DFT results

Cd3SSe2 (P-3m1), Ga substituting for Cd (next to 6 Se), 1 in 12
functional: SCAN
DOS near E_F (about ±0.4 eV): 0.073 states/eV per atom

TaSi2 (P3212), neutral Si vacancy (site 1 of 2), 27-atom cell
functional: PBEsol
DOS near E_F (about ±0.4 eV): 0.303 states/eV per atom

Ag2In5 (C2/m), neutral missing In atom (site 3 of 3), 28-atom cell
functional: r2SCAN
DOS near E_F (about ±0.4 eV): 0.360 states/eV per atom

CrSi2 (I4/mmm), neutral Cr vacancy, 27-atom cell
functional: r2SCAN
DOS near E_F (about ±0.4 eV): 0.126 states/eV per atom

WMoN2 (P3m1), neutral missing N atom (next to 1 Mo and 3 W), 36-atom cell
functional: r2SCAN
DOS near E_F (about ±0.4 eV): 0.645 states/eV per atom

beta-MnO2 (P42/mnm), neutral Mn vacancy, 24-atom cell
functional: PBEsol
DOS near E_F (about ±0.4 eV): 0.477 states/eV per atom
spin polarization around the Fermi energy: -15.36 %
cell spin magnetic moment: 3.485 Bohr magnetons
largest local magnetic moment (spin contribution): 1.902 Bohr magnetons

Nb2SSe3 (P3m1)
functional: GFN1-xTB (tight binding)
DOS near E_F (about ±0.4 eV): 1.063 states/eV per atom

WMoGeSi3 (P21/m), neutral Si-on-W antisite defect, 24-atom cell
functional: PBEsol
DOS near E_F (about ±0.4 eV): 0.328 states/eV per atom